Computed values

Within r2SCAN meta-GGA, Cd substituting for Ti at the (11-21)[1-100] symmetric tilt grain boundary in hcp Ti (one Cd atom per 0.25 nm² of boundary, pulled along its normal at 0 K with the lateral lattice held, 36-site bicrystal 5.1 Å across at its narrowest with boundaries 13 Å apart, strain counted from the clean bicrystal's length) (remark: a lower structure of the boundary may exist; the cell's two boundaries interact; the boundary hardly binds this guest, so it's unlikely to reach this coverage) is found to have a length of the Ti–Ti bond that lengthens most under the load, at 0% strain of 3.00 Å and a radius of the largest cavity at a strain of 0%, from its centre to the nearest nucleus of 2.0 Å.